DFT results

orthorhombic AuLaCaSi3 (#38) (biaxially strained by -2.25% in the (001) plane) was studied in r2SCAN (remark: doubtful), where its E_strained − E_unstrained equals 10.95 meV/atom. Within PBE, CdHgS2 (P4/mmm) is found to have an incompressibility of 69 GPa.